First-principles data

When AuCu4 [I4/mmm, #139] is calculated with PET-MAD-S 1.6 (machine-learned potential), the formation energy is 0.01 eV/atom.
When Al2SSe2 [Cc, #9] is calculated with PET-OMAD-S+D3(BJ) (machine-learned potential), the formation energy is -0.87 eV/atom.
We ran DFT-r2SCAN on SrCaSn4Se6 [C2/m, #12] and found that its formation energy is -1.04 eV/atom.
We ran SevenNet-0 (machine-learned potential) on KHCl2 [R-3m, #166] and found that its formation energy is -1.29 eV/atom.
When LaNi2Mg [R-3m, #166] is calculated with DFT-r2SCAN, the formation energy is -0.18 eV/atom.
We ran DFT-HSE06 on ScRhTe [F-43m, #216] and found that its formation energy is -1.37 eV/atom.
When ZrTaPd10 [C2/m, #12] is calculated with DFT-r2SCAN, the formation energy is -0.52 eV/atom.
We ran DFT (LDA) on BaSr2Y [P4/mmm, #123] (remark: doubtful: it includes the strain energy of another functional's geometry) and found that its formation energy is 0.19 eV/atom.